With r2SCAN ΔSCF, we obtain for a Zn atom (neighbours O at 1.93, 1.99, 2.15 and 2.38 Å; H at 1.68 Å; nearest metal Zn at 2.62 Å; 1.68 Å from the defect) at an O vacancy holding two H (charge 0; as two H on metals; the missing O was bonded to 2 In and 2 Zn; nearest metals In at 2.1 Å, Zn at 2.2 Å, Zn at 2.4 Å, In at 2.8 Å and Zn at 3.0 Å) in amorphous InZnO_x (In/Zn = 1/2) (remark: not checked against measurements; a learned potential made the glass; includes a lasting rearrangement of the glass) a Zn 2p core-level binding energy shift relative to the Zn average in the defect-free film of 0.23 eV. With LAK ΔSCF on r2SCAN geometries, we obtain for a Zn atom (neighbours O at 1.93, 1.98, 2.07 and 2.08 Å; nearest metal Zn at 2.81 Å) in amorphous GaZnO_x (Ga/Zn = 1/2) (pristine structure from quench run 6) (remark: not checked against measurements; a learned potential made the glass) a Zn 2p core-level binding energy shift relative to the Zn average in the defect-free film of 0.58 eV. With LAK ΔSCF on r2SCAN geometries, we obtain for a Zn atom (with a share of the trapped electrons; neighbours O at 1.95 and 2.05 Å; H at 1.69 Å; nearest metal In at 2.54 Å; 1.69 Å from the defect) at an O vacancy with one H 2.2 Å away (charge -1; as H on metal; the missing O was bonded to 2 In and 1 Zn; the metals nearest to the vacant site are Zn at 1.7 Å, In at 2.0 Å, In at 2.4 Å, Zn at 2.9 Å and Ga at 3.5 Å) in a-In–Ga–Zn–O with cation ratio In:Ga:Zn = 2:1:2 (remark: not checked against measurements; a learned potential made the glass; metals trap two of the electrons, and in HSE06 such forms are almost never as stable as charge +1; without the cell's charged background, about 0.2 eV higher per unit of positive charge) a Zn 2p core-level binding energy shift relative to the Zn average in the defect-free film of 0.38 eV. With LAK ΔSCF on r2SCAN geometries, we obtain for a Zn atom (neighbours O at 2.03, 2.10, 2.11 and 2.13 Å; H at 1.61 Å; nearest metal Zn at 3.09 Å; 1.61 Å from the defect) at an O vacancy holding one H (charge -1; as H on metal; the missing O was bonded to 2 Ga and 1 Zn; nearest metals Ga at 1.4 Å, Ga at 2.1 Å, Zn at 2.6 Å, Ga at 2.9 Å and Ga at 3.1 Å) in a-In–Ga–Zn–O with cation ratio In:Ga:Zn = 1:2:1 (remark: not checked against measurements; a learned potential made the glass; it may ionize in a larger cell; metals trap two of the electrons, and in HSE06 such forms are almost never as stable as charge +1; without the cell's charged background, about 0.2 eV higher per unit of positive charge) a Zn 2p core-level binding energy shift relative to the Zn average in the defect-free film of -0.45 eV.